DFT results

Calculations on Sc2B3N5 [Imm2] with PBEsol yield a V/N of 8.1 Å^3/atom.
With BEEF-vdW, we obtain for Ga5AlN4P2 [P3m1] a V/N of 14.5 Å^3/atom.
With SevenNet-0 (machine-learned potential), we obtain for InGa3Sb4 [Pmm2] a V/N of 31.6 Å^3/atom.
Calculations on Hf2B [R-3m] with HSE06 yield a V/N of 16.3 Å^3/atom.